## monoclinic Li₂GeSe₃ [Cc, No. 9]
DFT (r2SCAN) results
harmonic average of the effective mass of holes over crystal directions: 0.619 m₀

## triclinic PtZr₃S₄Se₂Te₂ [P1, No. 1]
rVV10 results
remark: doubtful: the gap is so narrow that the bands may be inverted
harmonic average of the effective mass of holes over crystal directions: 0.406 m₀

## rhombohedral SrRb₂Se₂O₈ [R-3m, No. 166]
DFT (r2SCAN) results
remark: doubtful
harmonic average of the effective mass of holes over crystal directions: 4.994 m₀

## monoclinic InCaO₂I [C2/m, No. 12]
DFT (r2SCAN) results
harmonic average of the effective mass of holes over crystal directions: 0.962 m₀

## orthorhombic TiAgNaRb₂S₄ [C222, No. 21]
DFT (LDA) results
harmonic average of the effective mass of holes over crystal directions: 0.977 m₀

## tetragonal Zn₂OS [I-42d, No. 122]
AM05 results
harmonic average of the effective mass of holes over crystal directions: 0.464 m₀

## hexagonal CaNaCO₃F [P-6m2, No. 187]
DFT (r2SCAN) results
remark: doubtful
harmonic average of the effective mass of holes over crystal directions: 1.430 m₀

## Ag2GaAlO4 [Pmma]
DFT (r2SCAN) results
remark: doubtful
harmonic average of the effective mass of holes over crystal directions: 1.501 m₀